Calculated properties

Calculations on Cs₂LaNdSe₄ [P2/m, no. 10] with r2SCAN+rVV10 shifted to the HSE06 gap (remark: 4f levels left out) yield a theoretical absorption onset energy minus bandgap of 0.35 eV, an absorption threshold for vertical transitions at α = 10 μm⁻¹ of 3.25 eV, a coefficient of direct absorption for 589 nm light of 0.00 per μm and a theoretical maximum power conversion efficiency of a 0.5 μm thick solar cell from direct absorption of 3.7 %.
Calculations on SrLuGe₄N₇ [P6₃mc, no. 186] with DFT-r2SCAN yield a nearest-neighbour bond length d(Ge–N) of 1.82 Å, a nearest-neighbour bond length d(Lu–N) of 2.28 Å and a nearest-neighbour bond length d(Sr–N) of 3.02 Å.
With DFT-r2SCAN, we obtain for La₂Au₄Ga₃Ge [P4̄m2, no. 115] a number of electrons in occupied 4s states per Ga atom of 1.3, a mean energy of the filled gallium 4s states measured from the Fermi level of -6.56 eV, a number of electrons in occupied 4p states per Ga atom of 2.3, a mean energy of the filled gallium 4p states measured from the Fermi level of -3.06 eV, a number of electrons in occupied 4s states per Ge atom of 1.5 and a mean energy of the filled germanium 4s states measured from the Fermi level of -8.77 eV.
With r2SCAN+rVV10, we obtain for K2Al2Sb3 [P21/c] an average QTAIM charge of K of 0.77 e, an average QTAIM charge of Al of 1.67 e and an average QTAIM charge of Sb of -1.62 e.